First-principles data

crystal	space group	functional	remark	ratio of bulk modulus to shear modulus	longitudinal sound velocity [km s⁻¹]	shear sound velocity [km s⁻¹]	average sound speed v_avg [km s⁻¹]	T_Debye [K]	κ_min [W/(m K)]
Al2AuIr2NiTi2	P-4m2	DFT (r2SCAN)	metallic, and in good metals electrons carry most of the heat	2.73	5.10	2.53	2.84	348	0.96
ZnAu4Ba5	P4/mmm	DFT (r2SCAN)	metallic, and in good metals electrons carry most of the heat	2.24	2.58	1.36	1.52	143	0.29